Calculated properties

compound & space group & system & functional & remark & result & measured \\
\hline
Y2CoNi4Si3 & P-4m2 & at 4 GPa & DFT (r2SCAN) & - & calculated band gap 0.0 eV & - \\
monoclinic CdClI & P21/m, monoclinic & +3.6% uniaxial strain parallel to [001] & HSE06+D3 & - & longest distance from Cd to its first shell of neighbours 2.982 Å; mean transverse strain -1.209 % & - \\
La3TiO4Cl5 & Pnma & -3% biaxial strain in the (100) plane, other dimensions held & hybrid DFT (HSE06) & - & mean distance to the nearest neighbour 2.381 Å; shortest distance from La to its first shell of neighbours 2.220 Å; longest distance from La to its first shell of neighbours 2.262 Å & - \\
PbAuF5 & P-1 & - & DFT (PBEsol) & doubtful & mean electronic relative permittivity 3.709; long-wavelength refractive index (mean over directions) 1.926 & - \\
tetragonal Fe4TiSi3 & P4/mmm, tetragonal & +1% biaxial strain parallel to (001) & TPSS & - & density of states within about 0.2 eV of the Fermi level 0.186 states/eV per atom & - \\
rhombohedral Sr2NaO2I & R-3m, rhombohedral & - & hybrid DFT (HSE06) & - & calculated band gap 2.4 eV & - \\
monoclinic HfZr2CrN4 & C2, monoclinic & - & DFT (PBEsol) & - & mean distance from the Cr site to its 6 nearest neighbours 2.187 Å & - \\
gamma-GaSe & R3m & +2.4% uniaxial strain along [1-100], other dimensions held & rev-vdW-DF2 & - & energy relative to the unstrained cell 3.585 meV/atom; uniaxial stress, positive in tension 2.050 GPa & - \\
tetragonal Cu4IrNiAl6 & P4mm, tetragonal & - & HISS & - & calculated band gap 0.0 eV & - \\
monoclinic BaSrSn2Se4 & P2/m, monoclinic & - & DFT (r2SCAN) & - & lattice constant a 7.687 Å; lattice constant b 4.434 Å; lattice constant c 7.688 Å; density 5.229 g/cm³; mean distance to the nearest neighbour 3.096 Å; β of the conventional cell 109.4 ° & - \\
rhombohedral RbYbSe2 & R-3m, rhombohedral & - & DFT (PBEsol) & 4f levels left out & calculated band gap 1.8 eV & - \\
trigonal TiZr2S2Se4 & P3m1, trigonal & pressure: 0.5 GPa & rVV10 & - & volume 24 Å³ per atom & - \\
rhombohedral TaIr3O8 & R-3, rhombohedral & - & MACE-MPA-0 (machine-learned potential) & - & bulk modulus 268 GPa & - \\
monoclinic C8H10P2 & P21/c, monoclinic & - & rVV10 & - & volume 11 Å³ per atom & - \\
rhombohedral SbInSeTe2 & R3m, rhombohedral & - & r2SCAN+rVV10 & doubtful: it includes the strain energy of another functional's geometry & energy of formation -0.3 eV per atom & - \\
tetragonal CmSi2 & I41/amd, tetragonal & - & WC & - & density of states within about 0.2 eV of the Fermi level 0.669 states/eV per atom; spin polarisation near the Fermi level -39.94 %; largest spin moment on one atom 6.379 μB & - \\
tetragonal CaZnSb2 & I4/mmm, tetragonal & - & DFT (PBEsol) & - & shear modulus (Hill average) 25.81 GPa; Young's modulus (Hill average) 65.08 GPa; elastic constant C11 101.8 GPa; elastic constant C12 43.16 GPa; elastic constant C13 23.90 GPa; elastic constant C33 52.49 GPa & - \\
Cr3Mo3Si2 & R-3 & - & DFT (r2SCAN) & - & density of states within about 0.4 eV of the Fermi level 0.592 states/eV per atom & - \\
trigonal CuIF6 & P3m1, trigonal & - & HLE17 & - & density of states within about 0.4 eV of the Fermi level 0.374 states/eV per atom & - \\
hexagonal ZrVS2Se2 & P-6m2, hexagonal & - & r2SCAN+rVV10 & doubtful: it includes the strain energy of another functional's geometry & energy of formation -1.1 eV per atom & - \\
orthorhombic TiNbMo14 & Cmmm, orthorhombic & ε = +3% along [001], all other strain components zero & DFT (PBEsol) & - & calculated band gap 0.0 eV & - \\
tetragonal CaNi2AlAs & I-4m2, tetragonal & - & DFT (r2SCAN) & - & density 5.283 g/cm³; mean distance to the nearest neighbour 2.533 Å; lattice constant a 4.066 Å; lattice constant c 9.862 Å; mean distance from the As site to its 4 nearest neighbours 2.386 Å & - \\
moissanite-6H (carborundum) & - & +5.4% shear deformation between [11-20] and [1-100] & DFT (r2SCAN) & doubtful: the result may have an error that comes from the set-up or the analysis & mean electron mass 0.41 electron masses & unstrained SiC (6H, P63mc): electron mass = 0.61 m_e \\
trigonal TiIrCuAl5 & P3m1, trigonal & - & PET-OMat-S (machine-learned potential) & without LO-TO splitting & top optical phonon 389 cm⁻¹ & - \\